Computed values

At the RPBE ΔSCF on r2SCAN+rVV10 geometries level, a C atom (bonded to H and 2 N; C-N 1.32 to 1.34 Å) of intact adsorbed 1,2,4-triazole on Ru(0001) surface with a monolayer of hydrogen adsorbed at fcc hollow sites (coverage 0.99 per nm²) (remark: not checked against measurements; a charge-transfer final state, so the main line may lie higher) shows a core-level C 1s binding-energy shift (relative to C bonded to H and 2 N in gaseous triazole, 1.32 and 1.34 Å from its heavy neighbours, after adding the adsorbate-free surface's work function) of -1.47 eV.